compound & symmetry & case & method & remark & E$_{surf}$ [J/m^2] \\
\hline
Mg$_2$AgInSe$_4$ & Cm & (010) slab, 6.4 Å thin film & BLYP & doubtful: it includes the strain energy of another functional's geometry & 0.3 \\